Simulation summary

compound; system; theory; remark; result
O₂ dissociation (O₂* → 2 O*) on Ru(0001) with 2.9 preadsorbed C₂H₅ per nm²; slab cell with a surface area of 1.02 nm²; optB88-vdW//rev-vdW-DF2; "the same calculation in rev-vdW-DF2 missed its lab check on clean surfaces' barriers; an adsorbed state may be short-lived; it may split as it lands; the layer rearranges into a higher form than its reference, and a lower one may exist; the search may have missed a lower arrangement of the layer; no saddle, as the path falls straight to the products"; E_max(proposed path) − E(adsorbed reactant) 0.05 eV
α-cristobalite SiO2(101) with 4.9 single silanols per nm²; "reaction O-ZrCl3* + NH3 → O-ZrCl2(NH2)* + HCl (co-reactant's ligand exchange; following O-H* + ZrCl4 → O-ZrCl3* + HCl; the grafted Zr is bonded to one O and one OH of the surface), 1.63 nm² cell"; RPBE//r2SCAN+rVV10; r2SCAN+rVV10 missed its lab check on barriers; "forward reaction barrier from the adsorbed state 1.69 eV; ETS − E(separated reactants) 0.98 eV; barrier for the back reaction of the adsorbed products 0.02 eV; overall energy barrier including desorption (largest rise from any state to a later one) 1.69 eV"